First-principles data

| Formula | System | Functional | Bader charge of Rh (ground state) [e] | Bader charge of Rh (with the core hole, counting its charge) [e] |
|---|---|---|---|---|
| bare Rh(111) | surface Rh atom (bonded to 9 Rh, and to N of the adsorbate; 0.2 Å above the adsorbate-free surface's top heavy atom) beside intact adsorbed SiMe3(NMe2), coverage 1.01 per nm² | r2SCAN on r2SCAN+rVV10 geometries | 0.09 | -0.03 |